DFT results

4H-SiC (space group P63mc), As on Si's site next to Sc on Si's site, 4H polytype, charge +1, spin 1/2, on the hexagonal site of Si and the quasi-cubic site of Si, about Cs symmetry, nucleus: C with 3 Si at 1.86 to 1.88 Å and 1 Sc at 2.16 Å, with the most spin | r2SCAN on HSE06 geometries | net spin within the atom's Voronoi cell: 0.535 electrons